Simulation summary

Within DFT (PBEsol), diffusion of Mn along the Σ11 (332)[1-10] symmetric tilt GB in fcc Cu (remark: the same calculation in r2SCAN missed its lab check) is found to have a Mn–V pair migration energy along [1-10] (Cu sites) of 0.95 eV, a Mn–V pair migration energy along [11-3] (Cu sites) of 1.44 eV and an E$_{m}$^[1-10] (Mn interstitial/interstitialcy) of 0.87 eV. Within r2SCAN+rVV10, Mn diffusion along the coincidence interface of Cu(111) with two sheets of graphene (matched at 12:13 surface cells, rotated by 16.1°, graphene strained by -1.5% and -1.5%) (remark: the same calculation in r2SCAN missed its lab check; an idealized interface) is found to have a Mn–V pair migration energy along [-101] (Cu sites) of 0.73 eV, a Mn–V pair migration energy along [1-21] (Cu sites) of 0.73 eV, an E$_{m}$^[-101] (Mn interstitial/interstitialcy) of 0.34 eV and an E$_{m}$^[1-21] (Mn interstitial/interstitialcy) of 0.34 eV.